Crystal & Space group & System & Method & Remark & Result \\
\hline
1T-chromium ditelluride & P-3m1, no. 164 & sheet, 4 layers & LDA & - & electronic DOS in a window of about ±0.2 eV centered on the Fermi energy 0.556 states/eV per atom; spin polarisation near the Fermi level 51.96 %; largest on-site spin moment 3.085 μB \\
trigonal ordered Cd0.5Zn0.5Te (11-20) & P3m1, no. 156 & 4.5 Å film & PBE & - & theoretical band gap 2.38 eV \\
RuAl2 & I4/mmm & neutral Al-on-Ru antisite, 27-atom cell & r2SCAN & doubtful & total magnetic moment per cell 0.257 μB; largest on-site spin moment 0.052 μB \\
SrCuFeO3 & Amm2 & - & PBEsol & - & magnetic moment per atom 0.64 Bohr magnetons per atom \\
monoclinic iridium(III) bromide (IrBr3) & C2/m, no. 12 & sheet, 1 layer & HSE06@PBE & - & theoretical band gap 3.11 eV \\
α-lithium aluminate (11-20) & R-3m, no. 166 & 4.2 Å film & r2SCAN & doubtful: it includes the strain energy of another functional's geometry & E_surf 2.45 J/m2 \\
cubic Pb3SnSeS3 & Pm-3m, no. 221 & - & LDA & - & bulk modulus 65 GPa \\
trigonal In3PAsSb (11-20) & P3m1, no. 156 & 6.5 Å film & PBEsol & - & IP 4.92 eV \\